Li4Sr3SnGeN6 (Cm) | AM05 (remark: doubtful: it includes the strain energy of another functional's geometry) | energy of mixing ΔE_mix (reference states: Li4Sr3Ge2N6 and Li4Sr3Sn2N6, both in space group C2/m) 5.079 meV per atom